Within PBEsol on HSE06 geometries, a defect pair of a Nb-on-Hf substitution and a Zr-on-Hf substitution in m-HfO2 (charge 0, spin 1/2, about C1 symmetry, nucleus: Hf with 7 O at 2.04 to 2.24 Å, 3.41 Å from the atom with the most spin) is found to have a Voronoi spin population of the atom of 0.010 electrons.